Computed values

Compound  Space group  Case  Theory  Remark  Result
the Al adatom on Al/Mo-terminated A15 Mo3Al(100)  -  ideal cut, lowest-energy termination  r²SCAN + transition-state theory with r²SCAN vibrations  this method missed its lab check on pure metals' adatoms; may include the magnetism of the slab's underside; uses lower magnetic states in which it wasn't relaxed; this ideal face wouldn't be stable in equilibrium  log₁₀ D_defect (cm²/s, 300 °C, slower of two orthogonal surface axes) -12.8
missing aluminum atom on the D022 Al3Hf(001) surface terminated by aluminum  -  surface atoms displaced to the lowest-energy structure found in the as-cut cell  RPBE + transition-state theory with r²SCAN vibrations  the same calculation in r2SCAN missed its lab check on pure metals' adatoms  common logarithm of the diffusion coefficient of the individual defect in cm²/s at 300 °C -5.8; lg(δD) for surface mass transport, δD in cm³/s, T = 100 °C, stoichiometric crystal -18.9; lg(δD) for surface mass transport, δD in cm³/s, T = 300 °C, stoichiometric crystal -15.9; lg(δD) for surface mass transport, δD in cm³/s, T = 400 °C, stoichiometric crystal -15.1
Zr vacancy on Al-terminated L12 Al3Zr(110)  -  lowest-energy termination, no surface reconstruction  r²SCAN + transition-state theory with r²SCAN vibrations  this method missed its lab check on pure metals' adatoms; a lower path may exist  log10 of the surface-defect hopping diffusivity in cm²/s at 300 °C, parallel to [001] -26.3; log10 of the surface-layer thickness–diffusivity product for mass transport (δD, cm^3 s^-1), 100 °C, along [001], at exact stoichiometry -65.5; log10 of the surface-layer thickness–diffusivity product for mass transport (δD, cm^3 s^-1), 300 °C, along [001], at exact stoichiometry -45.2; log10 of the surface-layer thickness–diffusivity product for mass transport (δD, cm^3 s^-1), 400 °C, along [001], at exact stoichiometry -39.5
RuSi  Pm-3m  interstitial Si  r²SCAN + transition-state theory with r²SCAN vibrations  this method missed its lab check on diffusion in compounds; a lower path may exist  lg D of the migrating defect, D in cm² s⁻¹, 300 °C -3.7
Al1 Zr1  Cmcm  Zr vacancy (VZr)  r²SCAN + transition-state theory with r²SCAN vibrations  this method missed its lab check on diffusion in compounds; its lowest form is Al vacancy plus Al on Zr's site; uses lower magnetic states in which it wasn't relaxed  log10(D_defect,b / cm² s⁻¹) at 300 °C -22.2
Al3 Ni1  Pnma  aluminum-on-nickel-site plus nickel monovacancy pair  PBEsol + transition-state theory with r²SCAN vibrations  the same calculation in r2SCAN missed its lab check on diffusion in compounds; a lower path may exist  base-10 logarithm of the c-axis defect diffusivity in cm²/s at 300 °C -25.3
Al adatom on the Al/Rh-terminated (110) surface of CsCl-type RhAl  -  unreconstructed  r²SCAN + transition-state theory with r²SCAN vibrations  this method missed its lab check on pure metals' adatoms; uses lower magnetic states in which it wasn't relaxed  log₁₀(D⊥ / cm² s⁻¹) of the defect at 300 °C, perpendicular to [001] -8.9; log10 of the surface mass-transport diffusivity δD (cm³/s) at 100 °C across [001], stoichiometric crystal -32.1; log10 of the surface mass-transport diffusivity δD (cm³/s) at 300 °C across [001], stoichiometric crystal -24.5; log10 of the surface mass-transport diffusivity δD (cm³/s) at 400 °C across [001], stoichiometric crystal -22.4
Ta adatom on Al/Ta-terminated D022 Al3Ta(112)  -  unreconstructed  r²SCAN + transition-state theory with r²SCAN vibrations  this method missed its lab check on pure metals' adatoms; its lowest form is Ta on Al's site plus Al adatom; a lower path may exist; uses lower magnetic states in which it wasn't relaxed  log₁₀(D⊥ / cm² s⁻¹) of the defect at 300 °C, perpendicular to [11-1] -21.6; log10 of the surface mass-transport diffusivity δD (cm³/s) at 100 °C across [11-1], stoichiometric crystal -63.1; log10 of the surface mass-transport diffusivity δD (cm³/s) at 300 °C across [11-1], stoichiometric crystal -44.5; log10 of the surface mass-transport diffusivity δD (cm³/s) at 400 °C across [11-1], stoichiometric crystal -39.3
surface Zr vacancy on Si/Zr-terminated ZrSi(111) (CrB structure)  -  lowest-energy termination, no surface reconstruction  r²SCAN + transition-state theory with r²SCAN vibrations  this method missed its lab check on pure metals' adatoms; the path runs obliquely to this direction  log₁₀(D⊥ / cm² s⁻¹) of the defect at 300 °C, perpendicular to [1-10] -25.1; log10 of the surface mass-transport diffusivity δD (cm³/s) at 100 °C across [1-10], stoichiometric crystal -62.2; log10 of the surface mass-transport diffusivity δD (cm³/s) at 300 °C across [1-10], stoichiometric crystal -43.8; log10 of the surface mass-transport diffusivity δD (cm³/s) at 400 °C across [1-10], stoichiometric crystal -38.7
Sc1 Si1  Cmcm  interstitial Sc (Sc(i))  r²SCAN + transition-state theory with r²SCAN vibrations  this method missed its lab check on diffusion in compounds; uses lower magnetic states in which it wasn't relaxed  base-10 logarithm of the c-axis defect diffusivity in cm²/s at 300 °C -9.8
YSi  Cmcm  interstitial Si  PBEsol + transition-state theory with r²SCAN vibrations  the same calculation in r2SCAN missed its lab check on diffusion in compounds; a lower path may exist  log10 Dd ∥ a (defect diffusivity in cm²/s, T = 300 °C) -13.3
Mo5Si3  I4/mcm  interstitial Mo  RPBE + transition-state theory with r²SCAN vibrations  the same calculation in r2SCAN missed its lab check on diffusion in compounds; its lowest form is Mo on Si's site plus Si interstitial  log10 D_defect (cm²/s) at 300 °C, in-plane (⊥ c) -13.0
Al3Li  Pm-3m  Al vacancy  RPBE + transition-state theory with r²SCAN vibrations  the same calculation in r2SCAN missed its lab check on diffusion in compounds; its lowest form is Li vacancy plus Li on Al's site  lg D of the migrating defect, D in cm² s⁻¹, 300 °C -8.6
Al monovacancy on the mixed Al–Cu termination of C2/m CuAl(20-1)  -  ideal cut, cell with β = 125°  r²SCAN + transition-state theory with r²SCAN vibrations  this method missed its lab check on pure metals' adatoms; a lower form of the defect may exist; another, rearranged cut of this plane is lower; this ideal face wouldn't be stable in equilibrium  log₁₀(D⊥ / cm² s⁻¹) of the defect at 300 °C, perpendicular to [0-10] -9.0; log10 of the surface mass-transport diffusivity δD (cm³/s) at 100 °C across [0-10], stoichiometric crystal -34.9; log10 of the surface mass-transport diffusivity δD (cm³/s) at 300 °C across [0-10], stoichiometric crystal -25.6; log10 of the surface mass-transport diffusivity δD (cm³/s) at 400 °C across [0-10], stoichiometric crystal -23.1
Si vacancy in the terminating Si layer of C49 ZrSi2(021)  -  unreconstructed  PBEsol + transition-state theory with r²SCAN vibrations  the same calculation in r2SCAN missed its lab check on pure metals' adatoms; another, rearranged cut of this plane is lower; this ideal face wouldn't be stable in equilibrium  log₁₀(D⊥ / cm² s⁻¹) of the defect at 300 °C, perpendicular to [100] -18.2; log10 of the surface mass-transport diffusivity δD (cm³/s) at 100 °C across [100], stoichiometric crystal -42.1; log10 of the surface mass-transport diffusivity δD (cm³/s) at 300 °C across [100], stoichiometric crystal -30.5; log10 of the surface mass-transport diffusivity δD (cm³/s) at 400 °C across [100], stoichiometric crystal -27.3
Al adatom on Al-terminated D019 Al3Y(10-11)  -  lowest-energy termination, no surface reconstruction  PBEsol + transition-state theory with r²SCAN vibrations  the same calculation in r2SCAN missed its lab check on pure metals' adatoms; this ideal face wouldn't be stable in equilibrium  log₁₀(D⊥ / cm² s⁻¹) of the defect at 300 °C, perpendicular to [010] -8.9; log10 of the surface mass-transport diffusivity δD (cm³/s) at 100 °C across [010], stoichiometric crystal -23.3; log10 of the surface mass-transport diffusivity δD (cm³/s) at 300 °C across [010], stoichiometric crystal -18.4; log10 of the surface mass-transport diffusivity δD (cm³/s) at 400 °C across [010], stoichiometric crystal -17.1
surface Si vacancy on Si-terminated TiSi2(111) (C54 structure)  -  ideal cut, with a the shortest axis and c the longest  RPBE + transition-state theory with r²SCAN vibrations  the same calculation in r2SCAN missed its lab check on pure metals' adatoms; another, rearranged cut of this plane is lower; the path runs obliquely to this direction  log₁₀(D⊥ / cm² s⁻¹) of the defect at 300 °C, perpendicular to [-110] -11.9; log10 of the surface mass-transport diffusivity δD (cm³/s) at 100 °C across [-110], stoichiometric crystal -32.7; log10 of the surface mass-transport diffusivity δD (cm³/s) at 300 °C across [-110], stoichiometric crystal -24.8; log10 of the surface mass-transport diffusivity δD (cm³/s) at 400 °C across [-110], stoichiometric crystal -22.6
Os1 Si1  Pm-3m  osmium-on-silicon-site plus silicon monovacancy pair  PBEsol + transition-state theory with r²SCAN vibrations  the same calculation in r2SCAN missed its lab check on diffusion in compounds; uses lower magnetic states in which it wasn't relaxed  lg D of the migrating defect, D in cm² s⁻¹, 300 °C -16.9
Ni vacancy on Ni/Si-terminated fluorite NiSi2(110)  -  unreconstructed  r²SCAN + transition-state theory with r²SCAN vibrations  this method missed its lab check on pure metals' adatoms; its lowest form is Si vacancy plus Si on Ni's site; a lower path may exist; this ideal face wouldn't be stable in equilibrium  log10 of the surface-defect hopping diffusivity in cm²/s at 300 °C, parallel to [-110] -14.5
Pt2 Si1  I4/mmm  interstitial Si (Si(i))  r²SCAN + transition-state theory with r²SCAN vibrations  this method missed its lab check on diffusion in compounds  log10 D_defect (cm²/s) at 300 °C, in-plane (⊥ c) -12.4
the Ni adatom on Si-terminated MnP-type NiSi(011)  -  ideal cut, lowest-energy termination  r²SCAN + transition-state theory with r²SCAN vibrations  this method missed its lab check on pure metals' adatoms; uses lower magnetic states in which it wasn't relaxed  log10 of the surface-defect hopping diffusivity in cm²/s at 300 °C, parallel to [100] -10.0; log10 of the surface-layer thickness–diffusivity product for mass transport (δD, cm^3 s^-1), 100 °C, along [100], at exact stoichiometry -38.0; log10 of the surface-layer thickness–diffusivity product for mass transport (δD, cm^3 s^-1), 300 °C, along [100], at exact stoichiometry -28.1; log10 of the surface-layer thickness–diffusivity product for mass transport (δD, cm^3 s^-1), 400 °C, along [100], at exact stoichiometry -25.3
the Au vacancy on Al-terminated P21/m AuAl(001)  -  ideal cut, lowest-energy termination, cell with β = 92°  r²SCAN + transition-state theory with r²SCAN vibrations  this method missed its lab check on pure metals' adatoms; its lowest form is Au vacancy plus Al on Au's site plus Au on Al's site; a lower path may exist; may depend on the cell's size; may not be converged with the cell's size; this ideal face wouldn't be stable in equilibrium  log₁₀(D⊥ / cm² s⁻¹) of the defect at 300 °C, perpendicular to [010] -11.7
Ir1 Si1  Pnma  Si vacancy (VSi)  RPBE + transition-state theory with r²SCAN vibrations  the same calculation in r2SCAN missed its lab check on diffusion in compounds; the perfect crystal would probably distort at 0 K; the crystal distorts easily, so it may depend on the cell  log10(D_defect,b / cm² s⁻¹) at 300 °C -12.0
W  Im-3m  lattice vacancy (VW)  RPBE + transition-state theory with r²SCAN vibrations  the same calculation in r2SCAN missed its lab check on diffusion in compounds, but not in pure metals  lg D of the migrating defect, D in cm² s⁻¹, 300 °C -16.2
Ru2Al3  I4/mmm  Ru vacancy  r²SCAN + transition-state theory with r²SCAN vibrations  this method missed its lab check on diffusion in compounds; uses lower magnetic states in which it wasn't relaxed  log10 D_defect (cm²/s) at 300 °C, in-plane (⊥ c) -25.4
Re2Al  I4/mmm  Re on Al's site paired with one Al vacancy  RPBE + transition-state theory with r²SCAN vibrations  the same calculation in r2SCAN missed its lab check on diffusion in compounds; an unusually large prefactor, for which the harmonic approximation is untested  base-10 logarithm of the c-axis defect diffusivity in cm²/s at 300 °C -36.4
Al3V  I4/mmm  Al-V divacancy, D022 structure  r²SCAN + transition-state theory with r²SCAN vibrations  this method missed its lab check on diffusion in compounds; a lower path may exist; uses lower magnetic states in which it wasn't relaxed  base-10 logarithm of the c-axis defect diffusivity in cm²/s at 300 °C -24.4
V_Mo on the bcc Mo(110) surface  -  unreconstructed  PBEsol + transition-state theory with r²SCAN vibrations  the same calculation in r2SCAN missed its lab check on pure metals' adatoms  log₁₀(D⊥ / cm² s⁻¹) of the defect at 300 °C, perpendicular to [001] -12.4; log10 of the mass-transport surface diffusion coefficient multiplied by layer thickness (δD, cm³/s) at 100 °C, ⊥ [001] -46.7; log10 of the mass-transport surface diffusion coefficient multiplied by layer thickness (δD, cm³/s) at 300 °C, ⊥ [001] -33.3; log10 of the mass-transport surface diffusion coefficient multiplied by layer thickness (δD, cm³/s) at 400 °C, ⊥ [001] -29.6
Pd2 Si1  P-62m  interstitial Pd (Pd(i))  RPBE + transition-state theory with r²SCAN vibrations  the same calculation in r2SCAN missed its lab check on diffusion in compounds; the vibrations may not be converged with the k-points; the crystal distorts easily, so it may depend on the cell; may be far off, as the crystal is nearly unstable; an unusually small prefactor, for which the harmonic approximation is untested  base-10 logarithm of the c-axis defect diffusivity in cm²/s at 300 °C -12.6
Ru2Si  Pnma  Ru vacancy  RPBE + transition-state theory with r²SCAN vibrations  the same calculation in r2SCAN missed its lab check on diffusion in compounds  log10(D_defect,b / cm² s⁻¹) at 300 °C -13.8
Al vacancy on Al-terminated L12 Al3Lu(110)  -  lowest-energy termination, no surface reconstruction  PBEsol + transition-state theory with r²SCAN vibrations  the same calculation in r2SCAN missed its lab check on pure metals' adatoms; a lower path may exist; this ideal face wouldn't be stable in equilibrium  log₁₀(D⊥ / cm² s⁻¹) of the defect at 300 °C, perpendicular to [001] -13.1; log10 of the surface mass-transport diffusivity δD (cm³/s) at 100 °C across [001], stoichiometric crystal -32.0; log10 of the surface mass-transport diffusivity δD (cm³/s) at 300 °C across [001], stoichiometric crystal -24.2; log10 of the surface mass-transport diffusivity δD (cm³/s) at 400 °C across [001], stoichiometric crystal -22.0
the Al adatom on Al-terminated D022 Al3Nb(001)  -  ideal cut, lowest-energy termination  r²SCAN + transition-state theory with r²SCAN vibrations  this method missed its lab check on pure metals' adatoms; this ideal face wouldn't be stable in equilibrium  common logarithm of the diffusion coefficient of the individual defect in cm²/s at 300 °C -9.0